Computed values

## palladosilicide (Pd2Si)
revTPSS results
net magnetic moment μ: 0.0 Bohr magnetons per atom

## Mg8Hg7CdZn16S32 (P-42m, #111)
r²SCANh results
net magnetic moment μ: 0.0 Bohr magnetons per atom